Computed values

- monoclinic ZrO2, ruthenium incorporated on the zirconium sublattice (RuZr): r2SCAN Bader charge of the Ru atom in charge state +4 2.37 e, Bader charge of the Ru atom in charge state +3 2.31 e, Bader charge of the Ru atom in charge state +2 2.24 e, Bader charge of the Ru atom in charge state +1 2.16 e, Bader charge of the Ru atom in charge state 0 1.89 e, Bader charge of the Ru atom in charge state -1 1.57 e